Computed values

With DFT-r2SCAN, we obtain for BaSn2O3 (space group C2/c, #15) a band gap pressure coefficient of -35.3 meV/GPa, a calculated slope of Eg versus the natural logarithm of volume of 1.49 eV, a calculated volume deformation potential of the minimum direct band gap of 1.67 eV and a bulk modulus of elasticity of 42.4 GPa. Calculations on Mg(IO3)2 (space group P21, #4) with DFT-r2SCAN yield a number of electrons in occupied 5p states per I atom of 2.2, an occupied I 5p band center relative to the valence band maximum of -4.89 eV, a number of electrons in occupied 2p states per O atom of 5.0 and an occupied O 2p band center relative to the valence band maximum of -2.16 eV. With r2SCAN+rVV10, we obtain for C2H8Cl2MnN4O2 (space group Iba2, #45) an absolute value of the nuclear quadrupole coupling constant of chlorine of 9.30 MHz and a highest ν_NQR(Cl) of 4.83 MHz. With DFT-r2SCAN, we obtain for Sr3In2 (space group C2/c, #15) an ε″ (interband, 0.5 eV) of 34, an ε″ (interband, 0.75 eV) of 28, an ε″ (interband, 1 eV) of 28, an ε″ (interband, 1.25 eV) of 35, an ε″ (interband, 1.5 eV) of 21 and an ε″ (interband, 2 eV) of 10. Calculations on Sc2MgZr4 (space group Cmmm, #65) with DFT-r2SCAN yield a saturation magnetic polarisation Js of 0.053 T and a P(EF) of -11 %. With DFT-r2SCAN, we obtain for Ti4NbIr5 (space group P4/mmm, #123) an unscreened free-carrier plasma energy ħω_p of 4.76 eV, a smallest principal Drude plasma energy ħω_p of 3.82 eV, a lowest volume plasmon energy Ep of 12.80 eV, a solar-weighted absorptance of an optically thick sample of 42 %, a daylight transmittance of a 10 nm film of 13 % and an energy width ΔE of the hyperbolic window of 0.00 eV. Calculations on PdCd2In (space group P63/mmc, #194) with DFT-r2SCAN yield a calculated electronic band gap of 0.0 eV. With r2SCAN+rVV10, we obtain for BiIn2GaSe6 (space group C2/c) a calculated electronic band gap of 1.4 eV.